{"compound": "Mo2NbHfN4", "space_group": "P3m1, no. 156", "method": "r2SCAN", "theoretical band gap [eV]": 0.0}